DFT results

compound; symmetry; method; mean distance between the lutetium site and the 14 closest atoms [Å]
NaLuAl4; Pm; DFT-PBEsol; 3.183